AlHfNbO₆ (P4₂nm) / GW (G0W0 from r2SCAN) / calculated bandgap 4.2 eV
Ta2Pd (Fmmm), (010) surface, 12.8 Å film / r2SCAN+SOC / calculated bandgap 0.0 eV
CaAuIn (100) (Pnma), 14.6 Å film / DFT (PBEsol) / calculated bandgap 0.0 eV
ordered Sn₀.₂Ge₀.₈S₀.₄Te₀.₆ (R3m) / r2SCAN meta-GGA / calculated bandgap 0.5 eV
Cu2FeSnS4 (I-42m), (100) surface, 5.4 Å film / DFT (PBEsol) (remark: not the ground state) / calculated bandgap 0.0 eV; vs expt.: bulk Cu2FeSnS4 (I-42m): band gap 1.52 eV (powder, flower-like particles, microwave synthesis)
BaSr₂RhO₅ (010) (Immm), 11.9 Å film / HSE06 hybrid DFT / calculated bandgap 0.0 eV
Ti₅VRh₆ (Immm) / HSE06 hybrid DFT / calculated bandgap 0.0 eV
MgSc₂Pd₄Sn (R-3m) / HISS / calculated bandgap 0.0 eV
Ba4SbTe2Cl (I4/mmm), (100) surface, 13.7 Å film / N12 / calculated bandgap 0.8 eV
FeCoNi₄ (Pm) / HSE06 hybrid DFT / calculated bandgap 0.0 eV
Zr₂Ru₃PdSi₃ (010) (Amm2), 16.3 Å film / DFT (PBEsol) / calculated bandgap 0.0 eV
Y₆In₂C (111) (Fm-3m), 22.4 Å film / r2SCAN+D3(BJ)-ATM+SOC / calculated bandgap 0.0 eV